Calculations on aqueous [Pd(C3H4N2)2(H2O)2]²⁺ (square planar, singlet, ligand bound by 2 ring N, protonated at ring N ×2; ligand, in any protonation state: pyrazole) with ωB97M-V/SMD//B3LYP-D4 with no outer waters yield an intrinsic atomic orbital partial charge on palladium of 0.98 e, a mean intrinsic atomic orbital charge per pyrazole ligand of 0.32 e, a mean IAO partial charge on the H₂O ligands of 0.19 e and a net atomic charge of the most positive H from IAO population analysis of 0.453 e.